First-principles data

Within PBE+D3, Al5GaN4As2 (P31m, trigonal) is found to have an atomic volume of 14 Å³/atom.